At the DFT-r2SCAN level, Mg2Zn3O5 (Imm2) (+1.5% biaxial strain in the (010) plane) shows a volume of 12.0 Å^3/atom.
According to optB88-vdW, hexagonal RuBr3 (ruthenium tribromide) (P6_3/mcm, #193) (+2.4% biaxial strain in the (0001) plane, other dimensions held) has a DOS within ~0.2 eV of EF of 0.758 states/eV per atom.
Experiment gives Ag (Fm-3m) a C44 of 44.8 GPa (single crystal, 293 K, ultrasonic). According to DFT-r2SCAN, face-centered cubic metallic silver has a C44 of 45.14 GPa.
At the DFT (LDA) level, tetragonal FeZrRbAs2 (I-4m2, #119) (spins alternating (001) planes) shows a magnetization M of 0.00 μB per atom.
According to DFT-PBEsol, orthorhombic Ni6CoMn (Pmm2, #25) has an a-axis lattice constant of 4.009 Å, a b lattice parameter of 4.935 Å, a c lattice constant of 4.289 Å, a density ρ of 9.119 g/cm^3 and a mean NN distance of 2.439 Å.
At the WC level, monoclinic NiFeGeSi (P2_1, #4) (remark: doubtful: it includes the strain energy of another functional's geometry) shows a heat of formation of -0.40 eV per atom.
Measurements on Hf0.5Ti0.5O2 (orthorhombic, Pbcn) find an optical gap of 3.42 eV (film, annealed, indirect allowed transition, XPS Hf:Ti 0.38:0.62, optical absorption). At the DFT-PBE level, monoclinic ordered Hf0.5Ti0.5O2 (Pc, #7) (-1.5% biaxial strain in the (010) plane, other dimensions held) shows a computed E_gap of 3.23 eV.
At the PET-MAD-S 1.6 (machine-learned potential) level, rhombohedral Nb3Hf2N5 (R-3m, #166) (at 5 GPa) shows a volume of 11.0 Å^3/atom.